DFT results

We ran r2SCAN on the antiperovskite MgNi3C(111) surface (terminated by half a plane of C, with MgNi3 beneath) and found that its workfunction is 4.70 eV. We ran r2SCAN on the rhombohedral LaCuO3(10-14) surface (O-terminated, with LaCuO beneath) and found that its workfunction is 5.78 eV. When the (211) surface plane of CaCu3Ru4O12 (calcium copper ruthenate) in Im-3 (O-terminated, with CuRu (out of CaCuRu2) and O beneath) is calculated with r2SCAN, the workfunction is 4.97 eV. When the VRhZn(100) surface in P4/nmm (terminated by half a plane of VRhZn, with VRhZn beneath) is calculated with r2SCAN, the workfunction is 4.15 eV. We ran r2SCAN on the (10-11) surface of Sr3CaRhO6 in R-3c (ending in O over SrCa) and found that its workfunction is 2.94 eV. We ran r2SCAN+rVV10 on the CdSnSbP(11-1) surface in Cc (terminated by half a plane of Sb, with Cd beneath) and found that its workfunction is 4.62 eV. When the V5Te8(20-1) surface in C2/m (Te-terminated, with 2 Te, Te and V beneath) is calculated with r2SCAN+rVV10, the workfunction is 5.37 eV. When the La2CuAl7(112) surface in P4mm (terminated by half a plane of Al, with Al and La2Al4 beneath) is calculated with r2SCAN, the workfunction is 3.88 eV.